Simulation summary

Within r2SCAN+rVV10, a free-standing (110) film of 8 cation layers cut from monoclinic (P21/c) ZrO2 (at +3% biaxial strain, bare) (remark: not checked against measurements) is found to have a mean bond length in cation layer 1 (counted from the surface, mean of both faces) of 2.093 Å, a mean bond length in cation layer 2 (counted from the surface, mean of both faces) of 2.149 Å, a mean bond length in cation layer 3 (counted from the surface, mean of both faces) of 2.144 Å and a mean bond length in cation layer 4 (counted from the surface, mean of both faces) of 2.155 Å. Within r2SCAN+rVV10, a t-HfO₂ (110) slab in vacuum (P42/nmc, 2 cation layers) (both surfaces with 2 × (2 F in place of one O) per 26 Å² cell each, indexed to a 3.6 Å × 3.6 Å × 5.2 Å cell) (remark: not checked against measurements; the film left that phase as it relaxed, and what it became depends on the search) is found to have a mean bond length in cation layer 1 (counted from the surface, mean of both faces) of 2.077 Å.